Simulation summary

compound  symmetry  functional  magnetic moment [μB/atom]
PbSb  Pm-3m  DFT-r2SCAN  0.00
wolframite-type TaInO4  -  r²SCAN+rVV10  0.00